According to ωB97X-D3(BJ), gaseous RhCp(CO)(NCMe)⁺ (doublet, cation of: (acetonitrile)(carbonyl)(cyclopentadienyl)rhodium) has a ZPVE of 3.837 eV.

At the ωB97X-D3(BJ) level, gaseous GeH2Et (name: ethyldihydridogermanium) shows a ZPVE of 2.176 eV.

At the ωB97X-D3(BJ) level, gaseous AlH3(NEtMe2)⁺ (doublet, cation of: (ethyldimethylamine)trihydridoaluminium (DMEAA)) shows a ZPVE of 4.664 eV.

According to ωB97X-D3(BJ), gaseous YCl2(NEtMe)⁻ (doublet, anion of: dichloro(ethylmethylamido)yttrium) has a ZPVE of 3.027 eV.

According to ωB97X-D3(BJ), gaseous FeCp(NH2) (name: amido(cyclopentadienyl)iron) has a ZPVE of 2.929 eV.

According to ωB97X-D3(BJ), gaseous SiCl2(AsH3)⁺ (doublet, cation of: (arsine)dichlorosilicon) has a ZPVE of 0.804 eV, a lowest harmonic vibrational frequency of 88 1/cm and a highest harmonic vibrational frequency of 2406 1/cm.

At the ωB97X-D3(BJ) level, gaseous MoCl(PMe3)⁻ (quintet, anion of: chloro(trimethylphosphine)molybdenum) shows a ZPVE of 3.140 eV.

At the ωB97X-D3(BJ) level, gaseous CuF⁻ (doublet, anion of: copper monofluoride) shows a ZPVE of 0.028 eV and a harmonic wavenumber (ωe) of 445 1/cm.

At the ωB97X-D3(BJ) level, gaseous SiOBr (name: bromooxosilicon) shows a ZPVE of 0.114 eV.

At the ωB97X-D3(BJ) level, gaseous Mo(SiH3)F5 (name: pentafluoro(silyl)molybdenum) shows a ZPVE of 1.032 eV.

According to ωB97X-D3(BJ), gaseous GeF4(SMe2)⁺ (doublet, in loosely held pieces, cation of: (dimethyl sulfide)tetrafluorogermanium) has a ZPVE of 2.336 eV.

At the ωB97X-D3(BJ) level, gaseous HfF4(PH3)⁻ (doublet, anion of: tetrafluoro(phosphine)hafnium) shows a ZPVE of 0.873 eV.

According to ωB97X-D3(BJ), gaseous MoHF4 (name: tetrafluorohydridomolybdenum) has a ZPVE of 0.454 eV, a lowest harmonic vibrational frequency of 132 1/cm and a highest harmonic vibrational frequency of 2119 1/cm.

According to ωB97X-D3(BJ), gaseous InCl(NMe2)2⁻ (doublet, anion of: chlorobis(dimethylamido)indium) has a ZPVE of 4.414 eV.

According to ωB97X-D3(BJ), gaseous RuCl(CO)⁻ (triplet, anion of: carbonylchlororuthenium) has a ZPVE of 0.236 eV, a lowest harmonic vibrational frequency of 66 1/cm and a highest harmonic vibrational frequency of 1912 1/cm.

At the ωB97X-D3(BJ) level, gaseous SbCl2(OMe) (name: dichloro(methoxo)antimony) shows a ZPVE of 1.215 eV, a lowest harmonic vibrational frequency of 51 1/cm and a highest harmonic vibrational frequency of 3148 1/cm.

According to ωB97X-D3(BJ), gaseous ZrCl3(acac) (name: (acetylacetonato)trichlorozirconium) has a ZPVE of 3.196 eV.

According to ωB97X-D3(BJ), gaseous MoBr5⁻ (triplet, anion of: molybdenum pentabromide) has a ZPVE of 0.119 eV, a lowest harmonic vibrational frequency of 46 1/cm and a highest harmonic vibrational frequency of 325 1/cm.

According to ωB97X-D3(BJ), gaseous TaO2Br⁺ (doublet, cation of: bromodioxotantalum) has a ZPVE of 0.156 eV.

According to ωB97X-D3(BJ), gaseous TiCl2I⁺ (singlet, cation of: dichloroiodotitanium) has a ZPVE of 0.110 eV.

According to ωB97X-D3(BJ), gaseous SiMe(NC4H8) (name: methyl(pyrrolidino)silicon) has a ZPVE of 4.288 eV.

At the ωB97X-D3(BJ) level, gaseous VO2⁺ (singlet, cation of: vanadium dioxide) shows a ZPVE of 0.176 eV.

At the ωB97X-D3(BJ) level, gaseous Te(SMe)2 (name: bis(methanethiolato)tellurium) shows a ZPVE of 2.154 eV.

At the ωB97X-D3(BJ) level, gaseous RuEt⁻ (triplet, anion of: ethylruthenium) shows a ZPVE of 1.705 eV, a lowest harmonic vibrational frequency of 194 1/cm and a highest harmonic vibrational frequency of 3097 1/cm.